Simulation summary

Crystal & Symmetry & Method & Result \\
\hline
Ag3Cu3P2S8 & P1, triclinic & strained cells' stresses (r2SCAN) & longitudinal elastic modulus (AMSET input) 102 GPa \\
YZr6N8 & Fm-3m, cubic & r²SCAN & mass density 6.45 g/cc; energy relative to competing phases 150 meV/atom; E_coh 6.87 eV per atom; DOS(EF) 0.15 per eV per atom \\